Calculated properties

Hf$_2$FePtSb$_2$ (I-42d, no. 122), (001) biaxial strain, ε = +2.4% / AK13 / theoretical electronic band gap 1.19 eV
carbon dioxide phase III, 6 GPa / HSE06 / theoretical electronic band gap 8.24 eV
Ag$_4$Au$_4$Al (Cm, no. 8), (001) biaxial strain, ε = +2% / r2SCAN+D3(BJ)-ATM / theoretical electronic band gap 0.00 eV
CsAgCdTe$_2$ (I-4m2, no. 119) / evGW0@r2SCAN / theoretical electronic band gap 2.12 eV
Li$_3$CeSb$_2$ (P-3m1, no. 164), applied [11-20]–[1-100] shear of +3.6% / HSE06 / theoretical electronic band gap 0.24 eV
SnMoSSe$_3$ (Pm, no. 6) / HSE06 / theoretical electronic band gap 0.00 eV
Mg$_5$BeNiO$_8$ (Immm, no. 71) / HSE06 / theoretical electronic band gap 3.25 eV
InGa$_6$P$_3$As$_4$ (R3m, no. 160), +3% biaxial strain in (0001), no Poisson relaxation / r2SCAN / theoretical electronic band gap 0.71 eV